Crystal	Symmetry	Method	G-modulus [GPa]	Tensile modulus [GPa]	observed
tetragonal Bi<sub>2</sub>CaBa<sub>2</sub>	I-42d	r2SCAN+rVV10	15	37	-
rhombohedral PbPt<sub>4</sub>Ge<sub>6</sub>P<sub>6</sub>	R-3	PBEsol	73	186	-
cubic SnCuSc	F-43m	r²SCAN	61	151	-
rhombohedral SnNiO<sub>3</sub>	R-3	r2SCAN+U	83	216	-
tetragonal BeMgS<sub>2</sub>	I-42d	r²SCAN	36	93	-
triclinic NaKSb<sub>2</sub>Se<sub>4</sub>	P1	r2SCAN+rVV10	7	18	-
rhombohedral Ni<sub>7</sub>Mn<sub>2</sub>Ho<sub>3</sub>	R-3m	r²SCAN	58	151	-
tetragonal Sn<sub>2</sub>Ni<sub>4</sub>Ca	I4/mcm	r²SCAN	35	96	-
AlZr<sub>2</sub>N MAX phase	-	r²SCAN	105	255	-
tetragonal Zn<sub>2</sub>BeNi<sub>3</sub>	P4/mmm	r²SCAN	83	216	-
orthorhombic MoBa<sub>2</sub>O<sub>5</sub>	P2<sub>1</sub>2<sub>1</sub>2<sub>1</sub>	r²SCAN	40	100	-
orthorhombic BeO	Pnma	r2SCAN+rVV10	144	350	BeO (P63mc): Young's modulus 310 GPa (ceramic, 98% BeO); BeO (wurtzite, P63mc): shear modulus 165.33 GPa (298 K, Hill average of single-crystal elastic constants, ultrasonic pulse)
hexagonal Al<sub>2</sub>Be<sub>3</sub>Li	P6<sub>3</sub>/mmc	PBEsol	53	130	-
triclinic Sn<sub>2</sub>Ir<sub>4</sub>LaGeSb<sub>9</sub>	P1	r2SCAN+rVV10	68	169	-
trigonal Ga<sub>2</sub>Ge<sub>2</sub>SeS	P3m1	r2SCAN+D4	24	60	-
rhombohedral Al<sub>3</sub>BeAs<sub>3</sub>Te	R3m	r²SCAN	44	109	-
orthorhombic Sc<sub>2</sub>LuNdO<sub>6</sub>	Pmc2<sub>1</sub>	r²SCAN	85	220	-
CoNiCu2	P-6m2	r²SCAN	71	190	-
monoclinic Pt<sub>3</sub>SeS<sub>2</sub>	C2/c	r²SCAN	31	87	-
triclinic MnNiBiTlO<sub>6</sub>	P-1	r2SCAN+U	73	193	-
tetragonal Sn<sub>3</sub>Ba<sub>5</sub>	I4/mcm	r²SCAN	15	36	-
NiCuAl3	Cmcm	r²SCAN	87	213	-
rhombohedral HfCs<sub>2</sub>Ge<sub>2</sub>O<sub>6</sub>	R-3m	r2SCAN+rVV10	63	160	-
calcite-type FeBO<sub>3</sub>	-	r2SCAN+U	104	264	shear modulus 115.1 GPa (trigonal, 298 K, Hill average of single-crystal stiffnesses, Brillouin scattering)